Simulation summary

1. interstitial O near the interface of SiO2 on 4H-SiC(11-20), 0.0 Å into the amorphous SiO2 from interface 1, bonded to 3 Si at charge +2, bonded to 2 Si at charge -2, Fermi level at the VBM of 4H-SiC, against O2 molecules: r2SCAN (remark: one site in one model; includes a wider rearrangement of the stack; the defect moves or rebonds away from this site; its depth differs with its charge; not checked against measurements) E_form(q = +2) -2.33 eV, E_form(q = +1) -1.42 eV
2. O interstitial near the Al2O3/Al0.25Ga0.75N(0001) interface, 0.9 Å into the amorphous Al2O3 from interface 1, the Ga face, (0001), of Al0.25Ga0.75N against Al2O3, bonded to 3 Al at charge +1, bonded to 3 Al at charge -2, Fermi level at the VBM of Al0.25Ga0.75N, against O2 molecules: HISS (remark: one site in one model; the defect moves or rebonds away from this site; its depth differs with its charge; not checked against measurements) E_form(q = +1) -0.64 eV
3. MoH on (110)-oriented tetragonal MoSi2 with a mixed Mo/Si terminating layer: optB88-vdW//rev-vdW-DF2 (remark: the same calculation in rev-vdW-DF2 missed its lab check) energy of formation from Mo(s) and H2(g) 1.29 eV
4. O vacancy near the HfO2/SiO2/Si0.75Ge0.25(001) interface (Si0.75Ge0.25 strained to Si), 2.5 Å into the amorphous SiO2 from interface 1, the upper (001) face of Si0.75Ge0.25 against SiO2, at a site bonded to 2 Si, Fermi level at the VBM of Si0.75Ge0.25, against O2 molecules: HSE06 (remark: one site in one model; not checked against measurements) E_form(q = +2) 8.23 eV, E_form(q = +1) 8.02 eV, E_form(q = 0) 5.73 eV
5. interstitial O in amorphous In2O3, at a site where it rests at charge 0 as a peroxide ion, with O bonded to In at 2.21 Å, In at 2.42 Å, and O bonded to In at 2.25 Å, In at 2.32 Å, In at 2.56 Å, Fermi level at the conduction band minimum, against ½O2: r2SCAN (remark: a learned potential made the glass; not checked against measurements, and a related check on crystals missed; a single hole may be bound too weakly; one site in one model) E_form, charge state -1 0.04 eV
6. Ir(CH2CHCH2)* on N-precovered Ir(111), 5.8 N nm⁻², cell cross-section 1.03 nm^2: r²SCAN+rVV10//rev-vdW-DF2 (remark: the same calculation in rev-vdW-DF2 missed its lab check on clean surfaces) formation energy relative to Ir(s), CH4(g) and H2(g) 3.46 eV, weakening of adsorption relative to the clean surface (positive if weaker) 0.40 eV
7. O interstitial near the amorphous HfO2/amorphous SiO2 interface, 3.4 Å inside a-HfO2 from interface 2, coordinated by 2 O (q = +2) or 4 Hf (q = -2), E_F = E_V of a-HfO2, O2 molecule reference: HSE06 (remark: one site in one model; not checked against measurements) E_form(q = 0) 0.91 eV, E_form(q = -1) 3.58 eV
8. interstitial F in amorphous Ga-Zn-O with an Ga/Zn atomic ratio of 2/1, at a site where it rests at charge -1 as a fluoride ion, with F bonded to Zn at 2.05 Å, Zn at 2.09 Å, Zn at 2.29 Å, Zn at 2.33 Å, Fermi level at the conduction band minimum, against ½F2: HSE06 (remark: a learned potential made the glass; not checked against measurements; one site in one model; includes a lasting rearrangement of the glass) E_form, charge state -1 -3.76 eV
9. SiHCl2/IrSi(011) (b < a < c setting, Si-terminated) with 19.1 Ir/nm² preadsorbed, cell cross-section 1.57 nm^2: RPBE//rev-vdW-DF2 (remark: the same calculation in rev-vdW-DF2 missed its lab check on clean surfaces; an adsorbed state may be short-lived) reaction energy to form it from the gases HCl, SiH4 and H2 -2.50 eV
10. Ru(cyclo[CH2CHCHCHCHCH])(CO)3 adsorbed on Al/Ru-terminated RuAl(110): optB88-vdW//rev-vdW-DF2 (remark: the same calculation in rev-vdW-DF2 missed its lab check; a ligand is bound by another atom than usual) formation energy ΔE_f with respect to solid ruthenium and gaseous CH4, H2O and H2 8.53 eV
11. Mg substituting for Ga near the a-HfO2/a-InGa3Zn2O8 interface, 0.5 Å into the amorphous InGa3Zn2O8 from interface 2, at a site bonded to 4 O, Fermi level at the VBM of amorphous InGa3Zn2O8, against hcp Mg and α-Ga: HSE06 (remark: one site in one model; a hybrid's energy for a metal is a doubtful reference; not checked against measurements) E_form(q = +1) -1.75 eV, E_form(q = 0) 0.08 eV, E_form(q = -1) 1.08 eV
12. amorphous gallium zinc oxide (1:2 Ga:Zn) with one O replaced by F, O site, d(O–Ga) = 1.89, 1.95 Å and d(O–Zn) = 2.09, 2.15 Å in the defect-free cell, E_F = E_CBM, chemical potentials from ½F2 and ½O2: r2SCAN (remark: a learned potential made the glass; not checked against measurements; one site in one model; may include the glass's own relaxation) E_form, charge state +1 -0.69 eV, E_form, charge state -1 0.12 eV
13. Ga on Si's site near the interface of Si3N4 on the polar faces of GaN, 4.0 Å into the amorphous Si3N4 from interface 1, the Ga face, (0001), of GaN against Si3N4, at a site bonded to 4 N, Fermi level at the VBM of GaN, against α-Ga and Si: HSE06 (remark: one site in one model; a hybrid's energy for a metal is a doubtful reference; not checked against measurements) E_form(q = 0) 4.12 eV, E_form(q = -1) 4.95 eV
14. C2H5 adsorbed on the ZrAl3(110) surface, D0₂₃ structure, Al-terminated: rev-vdW-DF2 (remark: this method missed its lab check) energy of formation from CH4(g) and H2(g) 0.95 eV
15. NH2* on I-precovered Mo(321), 6.3 I nm⁻², cell cross-section 1.11 nm^2: optB88-vdW//rev-vdW-DF2 (remark: the same calculation in rev-vdW-DF2 missed its lab check on clean surfaces) energy of formation from NH3(g) and H2(g) -1.12 eV, weakening of adsorption relative to the clean surface (positive if weaker) 0.62 eV
16. CH2 on Co/Si-terminated CoSi2(110): rev-vdW-DF2 (remark: this method missed its lab check) energy of formation from CH4(g) and H2(g) 0.38 eV
17. O interstitial near the amorphous Al2O3/amorphous InGaZn4O7 interface, a-Al2O3, 0.1 Å from interface 1, 2 O (q = +2) or 2 Al + 3 Zn (q = -2) neighbors, E_F at a-InGaZn4O7 VBM, chemical potential from the O2 molecule: HISS (remark: one site in one model; not checked against measurements) E_form(q = +2) -1.00 eV
18. CHCCH adsorbed on Rh(100): RPBE//rev-vdW-DF2 (remark: the same calculation in rev-vdW-DF2 missed its lab check) energy of formation from CH4(g) and H2(g) 3.93 eV
19. Hf(N(CH3)2)(NH2)Cp adsorbed on Hf/N-terminated HfN(100): RPBE//rev-vdW-DF2 (remark: the same calculation in rev-vdW-DF2 missed its lab check) formation energy ΔE_f with respect to solid hafnium and gaseous CH4, NH3 and H2 6.18 eV
20. an N vacancy near the interface of amorphous Al2O3 on amorphous Si3N4, 5.2 Å into the amorphous Si3N4 from interface 2, at a site bonded to 3 Si, Fermi level at the VBM of amorphous Si3N4, against N2 molecules: HISS (remark: one site in one model; not converged with the cell's size; not checked against measurements) E_form(q = -3) 14.63 eV
21. atomic H adsorbed on Ru(10-15) precovered with 1.8 dmbd per nm², 1.69 nm² cell, dmbd: 2,3-dimethylbutadiene: rev-vdW-DF2 (remark: this method missed its lab check on clean surfaces) E_form (ref. H2(g)) -0.65 eV
22. CH2C(C)CH adsorbed on Al/Cu-terminated η2-CuAl(001) (axes b < c < a): r²SCAN+rVV10//rev-vdW-DF2 (remark: the same calculation in rev-vdW-DF2 missed its lab check) energy of formation from CH4(g) and H2(g) 6.37 eV
23. SiHI2 surface species on the silicon termination of C54-TiSi2(111) with C6H6 preadsorbed at an areal density of 1.7 nm⁻², cell cross-section 1.82 nm^2: r²SCAN+rVV10//rev-vdW-DF2 (remark: the same calculation in rev-vdW-DF2 missed its lab check on clean surfaces) reaction energy to form it from the gases HI, SiH4 and H2 -2.72 eV
24. SiH3SiH2SiH2 adsorbed on Ni/Si-terminated NiSi(111) precovered with 1.3 iPr-amd per nm², 1.54 nm² cell, iPr-amd: N,N'-diisopropylacetamidinate: rev-vdW-DF2 (remark: this method missed its lab check on clean surfaces) energy of formation from SiH4(g) and H2(g) -0.97 eV
25. V_W near the a-Al2O3/1L-WSe2 interface, 3.2 Å into the monolayer WSe2 from interface 2, at a site bonded to 6 Se, Fermi level at the VBM of monolayer WSe2, against bcc W: r²SCAN+rVV10 (remark: one site in one model; not checked against measurements) E_form(q = +1) 5.70 eV, E_form(q = 0) 5.42 eV
26. Si in place of C close to the boundary between the Al2O3 film and the 4H-SiC(0001) substrate, 0.5 Å into the 4H-SiC from interface 2, the C face, (000-1), of 4H-SiC against Al2O3, at a site bonded to 1 O + 3 Si, Fermi level at the VBM of 4H-SiC, against Si and graphite: r2SCAN (remark: one site in one model; not checked against measurements) E_form(q = +2) 0.69 eV, E_form(q = 0) 0.92 eV
27. adsorbed CH2NN on Pt(111): optB88-vdW//rev-vdW-DF2 (remark: the same calculation in rev-vdW-DF2 missed its lab check) reaction energy to form it from the gases CH4, NH3 and H2 2.89 eV
28. SiHI2 on Si/Ti-terminated Ti5Si3(0001): optB88-vdW//rev-vdW-DF2 (remark: the same calculation in rev-vdW-DF2 missed its lab check; the program warned about an electronic state; some starts fell apart, so it may be short-lived) reaction energy to form it from the gases HI, SiH4 and H2 -4.39 eV
29. interstitial H in amorphous Sn-Zn-O with an Sn/Zn atomic ratio of 2/1, site mean, E_F set to the CBM, μ = ½E(H2): HSE06 (relaxed in HSE06) (remark: a learned potential made the glass; not checked against measurements; some of its traps are shallow in r2SCAN, and may ionise in a larger cell) E_form, charge state -1 0.40 eV
30. interstitial H near the interface of pseudomorphic Ge on Si(001), E_F at the VBM of Ge, vs. H2 molecules, 7.3 Å into the Ge from interface 1, bonded to 2 Ge (charge +1) and 1 Ge (charge -1): HSE06 (remark: one site in one model; a charge may be bound only by the small cell; not checked against measurements) E_form(q = 0) 2.04 eV
31. CHCHCH adspecies on the Al termination of NiAl(100): r²SCAN+rVV10//rev-vdW-DF2 (remark: the same calculation in rev-vdW-DF2 missed its lab check) energy of formation from CH4(g) and H2(g) 2.00 eV
32. SiH3 adsorbed on the CH2CHCH2-precovered Si-terminated NiSi2(111) surface (5.2 CH2CHCH2/nm²), cell cross-section 1.15 nm^2: r²SCAN+rVV10//rev-vdW-DF2 (remark: the same calculation in rev-vdW-DF2 missed its lab check on clean surfaces; the surface itself rearranges; the layer has a lower arrangement that the search missed; the search may have missed a lower arrangement of the layer) energy of formation from SiH4(g) and H2(g) -0.37 eV, weakening of adsorption relative to the clean surface (positive if weaker) 0.39 eV